corundum-type gallium(III) oxide, yttrium dopant on a gallium site (YGa), each chemical potential set to the energy per atom of the pure element
functional: HSE06 hybrid DFT
remark: a hybrid suits this metal reservoir poorly; not checked against measurements
midgap formation energy: -3.18 eV
preferred defect charge q with the electron chemical potential at mid-gap: 0.00 e
defect formation energy of the +2 charge state for E_F at the valence band edge: -3.99 eV
defect formation energy of the 0 charge state for E_F at the valence band edge: -3.18 eV

non-crystalline InGaZnO4 formed by cooling at 3 kelvin per picosecond, Zn atom (with a share of the trapped electrons; neighbours O at 1.98, 1.99 and 2.05 Å; nearest metal Ga at 2.51 Å; 1.45 Å from the defect) at an O vacancy (charge 0; the missing O was bonded to 2 Ga and 1 Zn; nearest metals Ga at 1.4 Å, Zn at 1.4 Å, Ga at 2.1 Å, Zn at 3.5 Å and Zn at 3.6 Å)
functional: LAK on r2SCAN geometries
remark: such values missed their lab check; a learned potential made the glass
⁶⁷Zn C_Q: -12.8 MHz
EFG asymmetry parameter η: 0.55

gas-phase reaction Si(SiH3)(OMe)3 → Si(OMe)3 + SiH3
functional: ωB97M-V//PBE0-D3(BJ)
BDE at 298 K: 340.7 kJ/mol
Δ_rG (298 K, 1 bar): 294 kJ/mol
Δ_rG (500 K, 1 bar): 261 kJ/mol
Δ_rG (700 K, 1 bar): 229 kJ/mol

cyclo[CH(O)CHCHCHCH]* → CHCHCHCHCHO* on Ni(111)
functional: rev-vdW-DF2
remark: not checked against measurements
reaction energy with each species adsorbed separately: -0.24 eV